First-principles data

* hexagonal gallium nitride, (Fe_Ga + Li_i) complex, charge +1, spin 5/2, about Cs symmetry, nucleus: Fe with 4 N at 1.96 to 1.99 Å, part of the defect and with the most spin: HSE06 (remark: transition-metal guests' couplings missed their lab check; the orbital term is left out, and may be large) A_iso(⁵⁷Fe) -15.6 MHz, axial component T of the ⁵⁷Fe hyperfine tensor (A∥ = a_iso + 2T) 0.04 MHz